Computed values

Pd2Mg3Ca2 (C2/m, no. 12), (001)-plane biaxial strain: +2% / HISS / DOS within ~0.2 eV of EF: 0.401 states/eV per atom / E(ε) − E(0): 3.584 meV atom⁻¹ / mean in-plane stress σ∥ (positive = tensile): 1.264 GPa
TaCuAl4 (P4/mmm) / DFT-PBEsol / bulk modulus K: 103 GPa